Calculated properties

| Crystal | Case | Functional | Remark | Result |
|---|---|---|---|---|
| gaseous TiI4⁺ | doublet, cation of: titanium tetraiodide | ωB97X-D3(BJ) | - | zero-point energy 0.094 eV; lowest harmonic wavenumber 40 cm-1; highest harmonic wavenumber 409 cm-1 |
| ZnI2 adsorbed on Mo(110) | - | detailed balance with unit sticking on optB88-vdW//rev-vdW-DF2 | the same calculation in rev-vdW-DF2 missed its lab check on binding energies; a bond is so stretched that an adsorbate may be little more than its pieces; some starts fell apart, so it may be short-lived | log10 of the desorption rate constant in s⁻¹ (200 °C) -22.4; log10 of the desorption rate constant in s⁻¹ (300 °C) -15.7; log10 of the desorption rate constant in s⁻¹ (400 °C) -11.1 |
| a-Si3N4 with 4.3 NH2/nm² and 4.3 NH/nm² | reaction [CH3O3S]* + Ru(EtCp)2 → EtCp* + [CH3O3S]Ru(EtCp) (Ru(EtCp)2 = bis(ethylcyclopentadienyl)ruthenium) at a full inhibitor layer of methanesulfonic acid (bound by MeSO3H + NH2* → CH3SO3* + NH3; 3.4 per nm²), less one molecule per cell,, 1.16 nm² surface unit cell | optB88-vdW//r²SCAN+rVV10 | not checked against measurements; from a constrained structure, not a true saddle; its edge-sharing tetrahedra may be unusually reactive; one patch of a glass that a learned potential made; the slab has a lower form | transition-state energy (relative to the separated reactants) 4.13 eV; activation barrier (from the adsorbed state) 5.25 eV |
| N-incorporated SiO2 on Si(001) | N atom (bonded to 3 Si at 1.73 to 1.76 Å; 3.7 Å from the defect's centre; 0.3 Å into the amorphous SiO2 from the interface) at a regular Si-Si bond with added 2 F (charge 0; 1.3 Å into the Si from the interface) in a stack | PBEsol ΔSCF on HSE06 geometries | atoms' shifts narrowly missed their lab check; one small model of the interface | core-level N 1s binding-energy shift (relative to the same atom without the defect) 0.14 eV; initial-state part of the N 1s shift (relative to the same atom without the defect) -0.01 eV; final-state (screening) part of the N 1s shift (relative to the same atom without the defect) 0.15 eV |